Computed values

monoclinic Zr₄N₃ [C2/m]; r2SCAN; surface energy of the most stable facet and termination 1.62 J m⁻²; Φ (lowest-energy face, lowest-energy termination) 2.79 eV